AgCuMgS$_4$Ti (I$\bar{4}$)
functional: mBJ
average electron effective mass: 1.23 m_0

Ge$_2$Mg$_3$O$_{12}$Si$_2$Zn (P1)
functional: vdW-DF-C09
average electron effective mass: 0.39 m_0

Bi$_2$F$_{12}$Zn (P$\bar{1}$)
functional: BEEF-vdW
average electron effective mass: 0.80 m_0

MgZn2Cd2HgTe6 (Cm)
functional: r²SCAN
average electron effective mass: 0.10 m_0

lithium zinc germanate (Pmn2$_1$)
functional: HISS
average electron effective mass: 0.42 m_0

CaS$_3$Sn$_2$ (I4/mmm)
functional: rev-vdW-DF2
remark: doubtful: the gap is so narrow that the bands may be inverted
average electron effective mass: 0.11 m_0

B8P6SbAs (Amm2)
functional: PBEsol+D3(BJ)
average electron effective mass: 0.30 m_0

Se$_5$TeW$_3$ (Cm)
functional: GFN1-xTB (tight binding)
remark: doubtful: it relaxed to a cell whose proportions differ from the given one's by over 8%
average electron effective mass: 0.49 m_0

AgCdHgAlTe4 (I-4)
functional: GGA-PBEsol
average electron effective mass: 0.05 m_0

S$_2$Se$_4$Zr$_3$ (C2/m), ultrathin sheet, 3-layer slab
functional: rVV10
remark: doubtful
average electron effective mass: 0.44 m_0

K2NH5 (Cm)
functional: r²SCAN
remark: doubtful
average electron effective mass: 2.97 m_0

LiBaBi (P63/mmc)
functional: vdW-DF-cx
average electron effective mass: 0.28 m_0

CaPb2Te3 (P-3m1)
functional: DFT-LDA
average electron effective mass: 0.15 m_0

CaCdO$_7$V$_2$ (C2)
functional: GGA-PBEsol
average electron effective mass: 1.94 m_0

BiS$_6$Sb$_2$Sc (Cm)
functional: HSE06+D3(BJ)
average electron effective mass: 0.52 m_0

Ca$_2$HgI$_4$ (R$\bar{3}$m), ultrathin sheet, 1 monolayer
functional: SCAN+rVV10
average electron effective mass: 0.62 m_0

Au$_2$CsP (Cmcm)
functional: r²SCAN
remark: doubtful
average electron effective mass: 0.23 m_0

Al$_4$Ga$_6$N$_{12}$ScY (C2)
functional: GGA-PBEsol
remark: doubtful: it relaxed to a cell whose proportions differ from the given one's by over 8%
average electron effective mass: 0.26 m_0

LuO$_8$Sb$_2$Y (C2)
functional: mBJ
average electron effective mass: 0.51 m_0

Sr4SbAsBr2 (No. 119)
functional: vdW-DF2
average electron effective mass: 0.19 m_0

InSSbSe$_2$ (P3m1)
functional: HLE17
average electron effective mass: 0.21 m_0

CsO$_2$Tl (R$\bar{3}$m)
functional: r²SCAN
average electron effective mass: 0.32 m_0

IrPTe (Pca2$_1$)
functional: HISS
average electron effective mass: 0.55 m_0

CdO$_3$Pb (R$\bar{3}$)
functional: r²SCAN
remark: doubtful: the gap is so narrow that the bands may be inverted
average electron effective mass: 0.12 m_0

F$_8$SrY$_2$ (C2/m)
functional: TASK
average electron effective mass: 2.62 m_0

Bi3GaS3Te2Se (Pm)
functional: LAK
remark: doubtful
average electron effective mass: 0.39 m_0

AsBe$_2$PSr (I4mm)
functional: r²SCAN
average electron effective mass: 0.57 m_0

Ga2SSe2 (Cm)
functional: optPBE-vdW
average electron effective mass: 0.17 m_0

CsPb2F5 (I4/mmm)
functional: DFT-LDA
average electron effective mass: 0.43 m_0

AgAu$_3$Hg$_2$O$_8$ (P$\bar{1}$)
functional: r²SCAN
average electron effective mass: 1.35 m_0

Br$_3$FrMn (P6$_3$/mmc)
functional: r²SCAN
remark: not the ground state
average electron effective mass: 1.51 m_0

S$_5$SeSn$_3$ (Cm)
functional: r2SCAN+rVV10
remark: doubtful
average electron effective mass: 0.44 m_0